slab model of the monoclinic Hf$_{0.5}$Zr$_{0.5}$O$_{2}$ ($\bar{1}$11) surface (P21/c, free-standing, 5 cation layers), Hf and Zr in alternate planes, with 2 × (O replaced by NH) on each face per 44 Å² cell by r2SCAN+rVV10 (remark: not checked against measurements) → mean bond length of O bound to 4 cations (at the surface) 2.19 Å, mean Bader charge of O bound to 4 cations (at the surface) -1.36 e
polar o-phase (Pca21) ZrO$_{2}$ (111) film with 5 layers of metal ions and vacuum on both sides, polar axis c, with 1 × (Cl⁻ added on the positive face and H⁺ added on the negative face) per 46 Å² cell by r2SCAN+rVV10 (remark: not checked against measurements) → mean bond length of O bound to 4 cations (at the polarization's positive face) 2.19 Å, mean Bader charge of O bound to 4 cations (at the polarization's positive face) -1.35 e
slab model of the monoclinic HfO$_{2}$ (100) surface (P21/c, free-standing, 6 cation layers), with 1 × (O replaced by 2 Cl) on each face per 27 Å² cell by r2SCAN+rVV10 (remark: not checked against measurements) → mean bond length of O bound to 4 cations (at the surface) 2.20 Å, mean Bader charge of O bound to 4 cations (at the surface) -1.36 e